Calculated properties

Q: What does harmonic transition-state theory on r2SCAN+rVV10//rev-vdW-DF2 give for Al(CH3)2Cl(ads) → Al(CH3)2(ads) + Cl(ads) on Al-terminated γ-TiAl(110) (remark: the same calculation in rev-vdW-DF2 missed its lab check on barriers; a lower minimum than the products' lies just after the saddle; the slab's lower magnetic state isn't used)?
A: The log10 of the site-normalized backward rate constant in s⁻¹ at unit coverages, 300 °C is 13.1.

Q: What does harmonic transition-state theory on RPBE//rev-vdW-DF2 give for the dissociation of Al(acac)I* into Al(acac)* and I* on Al/Rh-terminated RhAl(110) (acac: acetylacetonate) (remark: an earlier saddle may be higher)?
A: The log10 of the site-normalized backward rate constant in s⁻¹ at unit coverages, 300 °C is 8.7.

Task: estimate the harmonic transition-state theory on RPBE//rev-vdW-DF2 result for the dissociation of adsorbed H2 into 2 adsorbed H atoms on Ir(111) at an EtCp coverage of 2.5 nm⁻² (slab cell with a surface area of 1.61 nm²) (remark: the saddle is mainly another motion than the bond's breaking).
Answer: log10 of the site-normalized backward rate constant in s⁻¹ at unit coverages, 300 °C 3.0 and log10 of the reactive sticking probability at 300 °C, assuming no blocking by the layer -8.5

Task: estimate the harmonic transition-state theory on RPBE//rev-vdW-DF2 result for Co(tmeda)Cl2* + AlH(CH3)2* → Co(tmeda)Cl* + AlH(CH3)2Cl* on the Al/Co-terminated CoAl(110) surface (tmeda: tetramethylethylenediamine) (remark: only an estimate, as no saddle converged; further bonds break past the saddle).
Answer: log10 of the site-normalized backward rate constant in s⁻¹ at unit coverages, 300 °C 3.2

Task: estimate the harmonic transition-state theory on rev-vdW-DF2 result for dissociation of adsorbed HCN into CN* and H* on Si-terminated C54 TiSi2(111) (remark: this method missed its lab check on barriers; the surface itself rearranges).
Answer: log10 of the site-normalized backward rate constant in s⁻¹ at unit coverages, 300 °C 6.2

Q: What does harmonic transition-state theory on r2SCAN+rVV10//rev-vdW-DF2 give for Ti(C2H4)Cl3* dissociation to TiCl3* + C2H4* on Al3Ti(110)-Al (remark: the same calculation in rev-vdW-DF2 missed its lab check on barriers; may include the slab's own magnetism)?
A: The log10 of the site-normalized backward rate constant in s⁻¹ at unit coverages, 300 °C is 10.7.

Q: What does harmonic transition-state theory on RPBE//rev-vdW-DF2 give for breakdown of Al(C2H5)2I already adsorbed on Al/Sc-terminated Al3Sc(111) into Al(C2H5)I* and C2H5*?
A: The log10 of the site-normalized backward rate constant in s⁻¹ at unit coverages, 300 °C is 6.4 and the log10 of the reaction probability per incident gas molecule at 300 °C is -6.5.

Q: What does harmonic transition-state theory on RPBE//rev-vdW-DF2 give for the reaction Si2H6* → 2 SiH3* on Si-terminated CoSi2(111) precovered with 3.6 CO per nm² (slab cell with a surface area of 1.12 nm²)?
A: The log10 of the site-normalized backward rate constant in s⁻¹ at unit coverages, 300 °C is -4.0 and the log10 of the reactive sticking probability at 300 °C, assuming no blocking by the layer is -19.1.

Q: What does harmonic transition-state theory on r2SCAN+rVV10//rev-vdW-DF2 give for Zn(C2H5)Cl* → ZnCl* + C2H5* on Co(0001) (remark: the same calculation in rev-vdW-DF2 missed its lab check on barriers; only an estimate, as no saddle converged; a reactant or product has no intact minimum)?
A: The log10 of the site-normalized backward rate constant in s⁻¹ at unit coverages, 300 °C is 3.8.

Q: What does harmonic transition-state theory on rev-vdW-DF2 give for H2 dissociation (H2* → 2 H*) on Mo(110) with 2.3 preadsorbed Cp ligands per nm² (slab cell with a surface area of 1.75 nm²) (remark: this method missed its lab check on clean surfaces' barriers)?
A: The log10 of the site-normalized backward rate constant in s⁻¹ at unit coverages, 300 °C is 5.1 and the log10 of the reactive sticking probability at 300 °C, assuming no blocking by the layer is 0.0.

Q: What does harmonic transition-state theory on r2SCAN+rVV10//rev-vdW-DF2 give for the reaction SiClI* → SiI* + Cl* on Si-terminated tetragonal MoSi2(112) (remark: the same calculation in rev-vdW-DF2 missed its lab check on barriers; the surface itself rearranges)?
A: The log10 of the site-normalized backward rate constant in s⁻¹ at unit coverages, 300 °C is 5.9.

Task: estimate the harmonic transition-state theory on rev-vdW-DF2 result for BHOH* → BH* + OH* on Ru(0001) (remark: this method missed its lab check on barriers).
Answer: log10 of the site-normalized backward rate constant in s⁻¹ at unit coverages, 300 °C 5.8

Q: What does harmonic transition-state theory on rev-vdW-DF2 give for the reaction CO* → C* + O* on Al-terminated θ-CuAl2(001) precovered with 10.9 O per nm² (1.46 nm² cell) (remark: this method missed its lab check on clean surfaces' barriers; the surface itself rearranges; the layer rearranges into a higher form than its reference, and a lower one may exist; the layer has a lower arrangement that the search missed; the saddle has no imaginary mode on a rigid slab; may include a further rebuilding of the surface; the saddle is mainly another motion than the bond's breaking)?
A: The log10 of the site-normalized backward rate constant in s⁻¹ at unit coverages, 300 °C is -15.0.

Task: estimate the harmonic transition-state theory on rev-vdW-DF2 result for the reaction Ti(CH3CH(CH3)O)2N* + H* → Ti(CH3CH(CH3)O)N* + CH3CH(CH3)OH* on N/Ti-terminated TiN(100) (remark: this method missed its lab check on barriers; the saddle is only one stage's, and another may be higher; a lower minimum than the products' lies just after the saddle; DFT didn't follow the whole path).
Answer: log10 of the site-normalized backward rate constant in s⁻¹ at unit coverages, 300 °C 10.8

Task: estimate the harmonic transition-state theory on rev-vdW-DF2 result for the reaction HCl* → Cl* + H* on Rh(211) (remark: this method missed its lab check on barriers; no saddle, as the path falls straight to the products; a reactant or product has no intact minimum).
Answer: log10 of the site-normalized backward rate constant in s⁻¹ at unit coverages, 300 °C -1.5

Q: What does harmonic transition-state theory on RPBE//rev-vdW-DF2 give for the reaction CH3Cl* → CH3* + Cl* on Ni/Si-terminated NiSi(111)?
A: The log10 of the site-normalized backward rate constant in s⁻¹ at unit coverages, 300 °C is -11.1 and the log10 of the reaction probability per incident gas molecule at 300 °C is -6.4.

Task: estimate the harmonic transition-state theory on rev-vdW-DF2 result for C2H4* -> 2 CH2* on Si-terminated tetragonal WSi2(112) (remark: this method missed its lab check on barriers; the surface itself rearranges).
Answer: log10 of the site-normalized backward rate constant in s⁻¹ at unit coverages, 300 °C -0.4

Q: What does harmonic transition-state theory on optB88-vdW//rev-vdW-DF2 give for I atom transfer from adsorbed SiFI to the Si-terminated TaSi2(10-12) surface, leaving SiF* (remark: the same calculation in rev-vdW-DF2 missed its lab check on barriers; the surface itself rearranges)?
A: The log10 of the site-normalized backward rate constant in s⁻¹ at unit coverages, 300 °C is 5.1.

Q: What does harmonic transition-state theory on RPBE//rev-vdW-DF2 give for the elementary step *NH2 + *O → *NH + *OH on the Si-terminated (011) surface of IrSi (b < a < c setting)?
A: The log10 of the site-normalized backward rate constant in s⁻¹ at unit coverages, 300 °C is 12.1.

Q: What does harmonic transition-state theory on optB88-vdW//rev-vdW-DF2 give for the surface reaction CH3CN* + O* ⟶ CH2CN* + OH* on the Cu(111) slab (remark: the same calculation in rev-vdW-DF2 missed its lab check on barriers)?
A: The log10 of the site-normalized backward rate constant in s⁻¹ at unit coverages, 300 °C is 10.8.

Q: What does harmonic transition-state theory on RPBE//rev-vdW-DF2 give for the reaction Pt(MeCp)(CH3)3* → Pt(MeCp)(CH2)(CH3)2* + H* on Pt(111)?
A: The log10 of the site-normalized backward rate constant in s⁻¹ at unit coverages, 300 °C is 3.4 and the log10 of the reaction probability per incident gas molecule at 300 °C is -14.3.

Q: What does harmonic transition-state theory on r2SCAN+rVV10//rev-vdW-DF2 give for the surface reaction NH2_ads → NH_ads + H_ads on CoSi(100), Co/Si termination (remark: the same calculation in rev-vdW-DF2 missed its lab check on barriers; the slab's lower magnetic state isn't used)?
A: The log10 of the site-normalized backward rate constant in s⁻¹ at unit coverages, 300 °C is 5.5.

Task: estimate the harmonic transition-state theory on RPBE//rev-vdW-DF2 result for the reaction Hf(N(CH3)2)* + H* → Hf* + HN(CH3)2* on Si-terminated HfSi(210) (axes b < c < a) (remark: only an estimate, as no saddle converged).
Answer: log10 of the site-normalized backward rate constant in s⁻¹ at unit coverages, 300 °C 6.6

Task: estimate the harmonic transition-state theory on r2SCAN+rVV10//rev-vdW-DF2 result for the reaction Ru(Me-amd)(CO)* → Ru(CO)* + Me-amd* on Al-terminated RuAl(100) (Me-amd: N,N'-dimethylacetamidinate) (remark: the same calculation in rev-vdW-DF2 missed its lab check on barriers; a lower minimum than the products' lies just after the saddle).
Answer: log10 of the site-normalized backward rate constant in s⁻¹ at unit coverages, 300 °C 6.6